[PBEsol] Ni3Al4 (space group C2/m), (001) surface, 18.6 Å film: mean NN distance = 2.424 Å, height difference between the highest and lowest nuclei in the film = 17.10 Å, minimum atomic pair distance r_min = 2.316 Å
[PBE] ordered Y3Ta0.5Nb0.5O7 (space group C2/m, #12): directional harmonic mean hole mass ⟨1/mh*⟩⁻¹ = 1.714 m₀
[PET-OMat-S (machine-learned potential)] η-AuSn4 (space group Ccce, #68): formation enthalpy = -0.1 eV per atom [experiment: AuSn4 (phase not stated): formation enthalpy = -9.25 kcal/mol (298.15 K)]
[r2SCAN+D4] zinc blende ZnS (space group F-43m, #216), (110) surface plane, film 11.4 angstroms in thickness (remark: doubtful: it includes the strain energy of another functional's geometry): surface energy per unit area = 0.7 J/m²
[optB86b-vdW] open-framework Si (Si24), neutral Li in an interstitial position (Li_i), 36-atom simulation cell, with respect to the elemental phases (remark: doubtful: it includes the strain energy of another functional's geometry): defect formation energy = -0.3 eV
[PET-OMat-S (machine-learned potential)] TaWS2Se2 (space group P-6m2, #187), neutral vacancy on the W sublattice (V_W), 24-atom simulation cell, with respect to the elemental phases (remark: doubtful: it includes the strain energy of another functional's geometry): defect formation energy = 5.7 eV
[MACE-MPA-0 (machine-learned potential)] Li4TaBiNb2O12 (space group R3, #146): c44 = 62.13 GPa, Poisson's ratio (Hill) = 0.238, polycrystalline longitudinal sound velocity = 5.619 km s⁻¹, polycrystalline transverse sound velocity = 3.295 km s⁻¹, elastic-constant Debye temperature TD = 483.6 K
[LDA] ordered Sn0.25Ge0.25Si0.5O2 (space group C2, #5): computed band gap = 3.3 eV
[PBEsol] ilmenite-type LiNbO3 (space group R-3), H substituting for O, 1 in 24: total magnetic moment per cell = 1 μB, highest spin moment of any atom = 0.211 μB
[PBEsol] VAu4 (space group I4/m, #87), (110) surface plane, film 4.5 angstroms in thickness: mean NN distance = 2.717 Å, height difference between the highest and lowest nuclei in the film = 3.350 Å, minimum atomic pair distance r_min = 2.705 Å
[vdW-DF-cx] ordered In0.5Ga0.5As0.5Sb0.5 (space group P3m1, #156), (11-20) surface plane, film 4.3 angstroms in thickness: conduction band minimum below the vacuum level = 3.6 eV
[r2SCAN+rVV10] BaCo2As2 (space group I4/mmm, #139), (101) surface plane, film 7.3 angstroms in thickness (remark: doubtful): magnetic moment per atom = 0.1 μB/atom
[PBEsol] MgY2C2 (space group P-6m2, #187), (11-20) surface plane, film 5.6 angstroms in thickness: mean NN distance = 2.232 Å, height difference between the highest and lowest nuclei in the film = 3.710 Å, minimum atomic pair distance r_min = 2.057 Å
[PBE+D3(BJ)] BiSb3Se2Te4 (space group Pm, #6), atomically thin sheet, 1L (remark: doubtful): directional harmonic mean hole mass ⟨1/mh*⟩⁻¹ = 0.235 m₀
[PW91] HfZrTiN3 (space group P3m1), C substituting for N (next to 3 Hf and 3 Zr), 1 in 12 (remark: doubtful: it includes the strain energy of another functional's geometry): substitutional energy = 1.8 eV
[optB86b-vdW] AlN, (10-10) surface plane, film 13.6 angstroms in thickness: conduction band minimum below the vacuum level = 3.1 eV [experiment: AlN (wurtzite, P63mc): electron affinity = 1.9 eV (298 K)]